Calculated properties

When monoclinic CdZn₃S₃Te [Cm] is calculated with BEEF-vdW, the mean electron effective mass is 0.13 electron masses. When the (10-10) surface of La3CoAl3Si2 [P-62m] (18.4 Å film) is calculated with DFT (PBEsol), the surface energy is 1.2 J/m². We ran PBEsol+DMFT on a neutral Bi-on-Mn antisite in Mn2BiTe [P-6m2] (32-atom cell) and found that its largest lasting moment of a d shell in the paramagnet is 3.521 μB and its largest instantaneous moment of a d shell is 3.656 μB. When orthorhombic Mg₂SnO₄ [Pbam] is calculated with DFT (PBEsol), the volume is 11 Å³ per atom. We ran DFT (PBEsol) on a (001) thin film of NiSi (about 8 Å thick, with Pd for the outermost Ni) and found that its work function is 4.6 eV. We ran hybrid DFT (HSE06) on Si at the Sb position (Si_Sb) (next to 4 Sb and 6 Zr) in tetragonal Zr₃Sb₄ [I4/mmm] (5% Si) and found that its density of states within about 0.4 eV of the Fermi level is 0.396 states/eV per atom. We ran hybrid DFT (HSE06) on orthorhombic K₄AgAu₃C₈ [Fmmm] and found that its mean distance from Au to its 2 nearest neighbours is 1.965 Å. When Mn at the B position (Mn_B) in hexagonal Mg₃BN₃ [P6₃/mmc] (1 in 6) is calculated with hybrid DFT (HSE06), the theoretical widest gap near the Fermi level is 1.591 eV, the theoretical gap between filled and empty levels is 1.591 eV, the net spin moment of the cell is 4 μB and the largest spin moment on one atom is 3.309 μB.